First-principles data

Formula, Space group, Case, Theory, Remark, Vacuum work function [eV]
VMo2, I4/mmm, "(001) surface, 13.8 Å film", HISS, -, 3.91
CaMgAuIn, -, "(110) film, about 12 Å thick (on the ordered crystal's own axes), with Zn for the outermost In", HSE12s, -, 3.73
ZrNb₂N, No. 129, "(1 0 0) facet, 4.9 Å slab", LDA, -, 3.71
Sr2Ni3, P-3m1, "(10-10) surface, 14.0 Å film", HSE06, -, 2.82
La₃Au₂As₄, -, "thin (010)-oriented layer, thickness ≈ 8 Å, indices referred to the ordered cell", r2SCAN, -, 3.96
Hf₂ZrC₃, No. 139, "(1 1 0) facet, 6.9 Å slab", HSE06, -, 3.81
YScCu₂Ga₂, No. 164, "(112̄0) facet, 6.4 Å slab", r2SCAN, -, 4.17
TiV5, -, "(110) film, about 14 Å thick ({211} on the underlying cubic axes), with Nb for the outermost V", BEEF-vdW, -, 3.88
Mg₂PdAl, No. 194, "(0001) facet, 17.2 Å slab", mBEEF, doubtful, 3.21
MnFe₄PtNi₂, No. 8, "(0 1 0) facet, 6.8 Å slab", optPBE-vdW, -, 4.46
ScAuAg, -, "thin (110)-oriented layer, approximately 7 Å thick, with Cu on the outermost Ag sites", PBEsol, -, 4.04
IrCo₂Pt, No. 166, "(112̄0) facet, 5.3 Å slab", SOGGA, -, 4.89
BaSr2Ag6, P6/mmm, "(10-10) surface, 21.4 Å film", HSE06, -, 3.19
Sc₄CN, No. 12, "(0 1 0) facet, 6.5 Å slab", HSE06, -, 3.10
pyrite-type RhO₂, -, "(1 1 0) facet, 5.1 Å slab", PBEsol, -, 5.56
WMoGe2, P-6m2, "(11-20) surface, 9.5 Å film", PBEsol, -, 4.42